The reaction Ge-H* + AlCl3 → Ge-AlCl2* + HCl (ligand exchange on a hydrogen-ended surface) on H-terminated Ge(100)-(2×1) with one H per dimer atom (1.28 nm² cell) was studied in RPBE//r²SCAN+rVV10 (remark: not checked against measurements; a higher saddle may lie on the way; other bonds change too), where its activation barrier relative to the adsorbed state equals 1.27 eV, its saddle-point energy relative to the separated reactants equals 1.31 eV, its activation energy of the reverse reaction starting from the adsorbed products equals 0.51 eV and its energetic span of the reaction path, desorption included (largest rise from any state to a later one) equals 1.31 eV.
Within rev-vdW-DF2, Al(CH3)2Cl(ads) → Al(CH3)2(ads) + Cl(ads) on the Rh(100) surface (remark: this method puts whole depositions too far uphill) is found to have a reaction energy for separately adsorbed reactants and products of -0.24 eV.
A Ga atom (bonded to 5 O; 3.60 Å from the defect) at an O vacancy (charge 0; the missing O was bonded to 1 In, 1 Ga and 1 Zn; nearest metals Zn at 2.1 Å, In at 2.3 Å, Ga at 2.5 Å, Ga at 2.6 Å and Zn at 3.2 Å) in non-crystalline In–Ga–Zn oxide with [In]:[Ga]:[Zn] = 3:2:1 was studied in LAK on r²SCAN geometries (remark: such values missed their lab check; a learned potential made the glass), where its ⁷¹Ga quadrupole coupling constant (C_Q) equals -4.7 MHz.
a short-circuited TiN(111)/Al0.67Sc0.33N(0001)/TiN(111) capacitor with a wurtzite film and Ti-terminated electrodes (8 cation planes thick, ordered alloy with zigzag chains of the rarer cation, rock-salt TiN strained to fit the film, single domain, with 1/3 F added for each outermost cation at its top interface, polarized toward the top interface, at the interface that the polarization points toward) was studied in r²SCAN+rVV10 (remark: not checked against measurements; the electrode is strained by up to 5.6%), where its Al(film)–Ti(electrode) contacts per unit interface area equals 10.9 per nm², its minimum Al(film)–Ti(electrode) interatomic distance d_min equals 3.25 Å and its average Al(film)–Ti(electrode) contact distance equals 3.25 Å.
the inward F diffusion step at the TiSi(210) surface terminated by Si and Ti (axes b < c < a, 1.0 F atoms/nm², from its most stable site on the surface to that up to 2.15 Å deep) was studied in rev-vdW-DF2 (remark: not checked against measurements), where its Ea (overall, without ZPE) equals 3.11 eV, its ZPE(TS) − ZPE(IS) equals 0 eV and its ν0(300 °C) equals 1.2e+12 s⁻¹.
The metal atom (of those within 4 Å) whose 1s level changes most at interstitial H (charge +1) in non-crystalline In–Ga–Zn oxide with [In]:[Ga]:[Zn] = 1:1:4 was studied in r²SCAN ΔSCF (remark: not checked against measurements; a learned potential made the glass; without the cell's charged background, about 0.2 eV higher per unit of positive charge; some sites include a lasting rearrangement of the glass), where its Ga 2p XPS binding-energy shift from the element's average in the defect-free film (mean over 4 Ga-occupied sites) equals 0.35 eV, its lowest Ga 2p binding energy shift among 4 Ga sites with respect to the Ga average in the defect-free film equals 0.11 eV, its Ga 2p core-level shift (CLS) from the mean Ga 2p BE of the defect-free film, maximum across the 4 sites that are Ga equals 0.59 eV, its Zn 2p XPS binding-energy shift from the element's average in the defect-free film (mean over 14 Zn-occupied sites) equals 0.18 eV, its lowest Zn 2p binding energy shift among 14 Zn sites with respect to the Zn average in the defect-free film equals -0.53 eV and its Zn 2p core-level shift (CLS) from the mean Zn 2p BE of the defect-free film, maximum across the 14 sites that are Zn equals 0.84 eV.
Within ωB97M-V/SMD//B3LYP-D4, the reaction Si(OSiH3)(OH)2-OH + HF + HCl (aq, Si-O cleavage, SiO2 cluster model) (3 further explicit waters, etchant at 1 mol/L, its parts already together, associative path) (remark: this method missed its lab check) is found to have an activation free energy at 25 °C (largest rise from the reactants or any earlier minimum) of 56.1 kJ mol⁻¹ and a per-bond log10 TST rate (rate in s⁻¹) for 1 M preassociated etchant at T = 25 °C of 3.0.
Within transition-state theory with Eckart tunneling on CCSD(T)//ωB97X-D3(BJ), the gas-phase protolysis Mo(NH2)F5 + NH3 → Mo(NH2)2F4 + HF (remark: the same calculation in ωB97M-V missed its lab check on rates; its basis overbinds saddles with such heavy atoms, so the barrier is probably too low) is found to have a log10 of the high-pressure-limit rate constant (cm³ molecule⁻¹ s⁻¹) at 100 °C of -19.3, a log10 of the high-pressure-limit rate constant (cm³ molecule⁻¹ s⁻¹) at 200 °C of -18.3, a log10 of the high-pressure-limit rate constant (cm³ molecule⁻¹ s⁻¹) at 300 °C of -17.5 and a log10 of the high-pressure-limit rate constant (cm³ molecule⁻¹ s⁻¹) at 400 °C of -17.0.
the formation of N(CH3)2* and SiH3* from SiH3N(CH3)2* on the Si-terminated (10-12) face of NbSi2 precoated with silicon at 13.7 at./nm² (1.53 nm² cell) was studied in RPBE//rev-vdW-DF2 (remark: the surface itself rearranges; the layer rearranges into a higher form than its reference, and a lower one may exist; the layer has a lower arrangement that the search missed), where its Ea,rev (from separately adsorbed products) equals 1.39 eV.
Within rev-vdW-DF2, Sc in place of one Ti atom 2.8 Å below the Si/Ti-terminated C54-TiSi2(131) surface (axes a < b < c) (remark: this method missed its lab check on pure metals) is found to have a substitution energy E_sub (Sc on the Ti site, elemental solid reference states) of 0.64 eV and a ΔE_seg (this site minus the equivalent site at 4.6 Å depth) of -0.01 eV.
Within LAK on r²SCAN geometries, an O atom (bonded to 2 In and 2 Zn; 2.65 Å from the defect) at an O vacancy with one H 2.7 Å away (charge -1; as H on metal; the missing O was bonded to 1 In and 2 Zn; the metals nearest to the vacant site are Zn at 1.2 Å, Zn at 1.8 Å, In at 2.3 Å, Ga at 2.9 Å and Ga at 2.9 Å) in am-InGaZnO4 (remark: such values missed their lab check; a learned potential made the glass; metals trap two of the electrons, and in HSE06 such forms are almost never as stable as charge +1) is found to have a ¹⁷O C_Q of 3.37 MHz.
One HF molecule in As2Se3 in non-crystalline form (at one cell's bottleneck, centred 1.81 Å from the nearest atom of the undisturbed glass, closest contact H to Se 2.14 Å) was studied in rev-vdW-DF2 on r²SCAN+rVV10 geometries (remark: not checked against measurements; a learned potential made the glass; a lower path may be missing), where its permeation barrier (highest point on the lowest-barrier path through the glass, relative to the free gas) equals 0.29 eV and its diffusion barrier (highest point on the lowest-barrier path through the glass, relative to the lowest-energy site) equals 0.74 eV.
A gain peak (mostly the C-C stretch of CH bonded to two C and Ru) in the infrared difference spectrum (after less before, reacting groups only, field normal to the surface, 20 cm-1 line width) of the step RuCp2 → Ru(C5H5)* + C5H5* on pristine Mo(110) (1.1 nm² cell) was studied in r²SCAN+rVV10 (remark: not checked against measurements; the product may have lower forms), where its IR intensity gain per cell, expressed as a single line of equal peak height equals 2.3 km/mol.
Within r²SCAN+rVV10, a surface Cu atom (bonded to 9 Cu, and to Ti of the adsorbate; level with the adsorbate-free surface's top heavy atom) beside intact adsorbed Ti(OMe)4 on bare Cu(111) surface (coverage 1.14 per nm²) is found to have a shortest Cu–Cu bond length of 2.48 Å, a largest bonded Cu–Cu distance of 2.55 Å and a length of the Cu-Ti bond to the adsorbed species of 3.17 Å.
Within HSE06-D3(BJ)//r²SCAN+rVV10, the etch step (*N)2SiF2 + HF(g) + HF(g) → (*N)SiF3 + *NH + HF(g) (HF breaking the Si-N back bond, with a second HF as the proton's relay; once the site has reacted with 1 HF; the site also has a dative bond to *NH2) on F/NH-terminated β-Si3N4(0001) (6.0 F/nm², 6.0 NH/nm²) (1.50 nm² cell) (remark: r2SCAN+rVV10 missed its lab check on barriers; a higher saddle may lie on the way; a lower path may exist; other bonds change too) is found to have a reverse barrier height measured from the adsorbed product state of 2.41 eV.
Within r²SCAN+rVV10, the band of the antisymmetric deformation of CH3 bonded to N (the lower in wavenumber of 2 such; 2 modes per cell) at the reacting site before the step NMe2* → MeN=CH2* + H* (earlier: NMe2 is adsorbed alone) on pristine Ru(0001) (1.0 nm² cell) (remark: such values missed their lab check in r2SCAN+rVV10) is found to have a harmonic wavenumber of the lowest mode in the band of 1357 cm⁻¹ and a position of the band's highest-lying mode in the harmonic approximation of 1378 cm⁻¹.
A Si atom (bonded to 4 C at 1.84 to 1.93 Å; 2.1 Å from the defect's centre; 1.1 Å into the 4H-SiC from the interface) at interstitial H (charge -1; 1.7 Å into the 4H-SiC from the interface) in a stack of SiO2 on 4H-SiC(1-100) was studied in DFT-HSE06 (remark: one small model of the interface), where its net charge on Si from ground-state IAO population analysis equals 1.10 e.
Within r²SCAN+rVV10 on r²SCAN geometries, an Rh atom dissolved interstitially in amorphous GeSe2 (Fermi level at mid-gap) (remark: not checked against measurements; a learned potential made the glass; the guest binds to a flaw of the glass in some cells; an electronic state is unsure) is found to have a minimum-energy charge state q of 0.00 e.
Within r²SCAN ΔSCF, a beryllium–phosphorus defect pair (Be_Si–P_C) in 4H-SiC [P63mc, no. 186] (4H polytype, charge +1, on the Si site with 4 C at 1.89 to 1.90 Å and the C site with 4 Si at 1.89 Å, atom: Si with 3 C at 1.85 to 1.88 Å and 1 P at 2.19 Å, 2.2 Å from the defect) (remark: such values missed their lab check; the ground state's spin is unsure; the frozen core may make Si's shifts 10 to 20% too large; less sure, as charge may have moved towards the hole) is found to have a Si 2p core-level shift relative to the same site in the perfect crystal of 0.26 eV, a Si 2p binding energy minus its site-averaged value in the defect-free lattice of 0.28 eV and a core-hole screening component of the silicon 2p XPS chemical shift vs. the same crystallographic site in the defect-free crystal of -0.16 eV.
Within PBE0-D3(BJ)/SMD//B3LYP-D4, the aqueous oxidation of the Ge-H bond of Ge(GeH3)3-H (a cluster model of germanium) by peracetic acid with HF (3 further explicit waters, etchant at 1 mol/L, its parts already together, one-step oxidation) (remark: this method missed its lab check; B3LYP-D4 and ωB97M-V disagree, so the saddle may be misplaced; ωB97M-V's barriers for Ge and SiGe are far above those from measured etch rates) is found to have an activation free energy at 25 °C (largest rise from the reactants or any earlier minimum) of 86.9 kJ mol⁻¹ and a per-bond log10 TST rate (rate in s⁻¹) for 1 M preassociated etchant at T = 25 °C of -2.4.
Within HSE06-D3(BJ)//r²SCAN+rVV10, the reaction O-Ta(NtBu)(NEt2)2* + H2O → O-Ta(NtBu)(NEt2)(OH)* + HNEt2 (co-reactant's ligand exchange; following O-H* + Ta(NtBu)(NEt2)3 → O-Ta(NtBu)(NEt2)2* + HNEt2; the grafted Ta is bonded to one O and two OH of the surface) on hydroxylated α-Al2O3(0001) surface with 15.3 nm⁻² of bridging OH (1.37 nm² cell) (remark: r2SCAN+rVV10 missed its lab check on barriers; a higher saddle may lie on the way; a lower path may exist) is found to have an energy barrier relative to the adsorbed reactants of 1.44 eV, a relative energy of the TS (separated reactants = 0) of 0.70 eV and an Ea,rev (from adsorbed products) of 0.72 eV.
a single Al adatom at an Ag-substituted B-type step of Al(111), with every second edge atom replaced by Ag was studied in r²SCAN+rVV10 (remark: this method missed its lab check on metal adatoms; the adatom is metastable, as it's lower once it enters or rearranges the surface; the added element's arrangement is assumed), where its Ead at the lower side of the step edge (isolated-atom reference, negative = stable) equals -3.369 eV.
the gas-phase reaction Hf(CH3O)(MeCp)2(CH3) + cyclo[NHSiH2NHSiH2] → Hf(NHSiH2NHSiH2(cyclo[C(CH3)CHCHCHCH]))(CH3O)(MeCp)(CH3) (second reactant: a molecular model of a silazane ring of two Si; surface modeled: silicon nitride) was studied in ωB97M-V//ωB97X-D3(BJ) (remark: not checked against measurements; another of the model's groups binds in the highest saddle, which may lie too low; a structure keeps a stray imaginary mode; part of the path wasn't followed, so the barrier may be higher), where its Δ‡H at 298 K (singlet PES, referenced to separated reactants) equals 88.9 kJ mol⁻¹.
Within RPBE//rev-vdW-DF2, the reaction Ir(C2H4)2Cp(g) + 11/4 O3(g) → Ir(s) + 3/4 CpH(g) + 2 C2H4(g) + 5/4 CO2(g) + 11/4 O2(g) + 1/4 H2O(g) (remark: this method missed its lab check, putting depositions too far uphill) is found to have a ΔEel for the reaction of -10.00 eV, a free energy change of the reaction at 200 °C, 1 bar of each gas of -12.43 eV, a free energy change of the reaction at 300 °C, 1 bar of each gas of -12.92 eV and a free energy change of the reaction at 400 °C, 1 bar of each gas of -13.40 eV.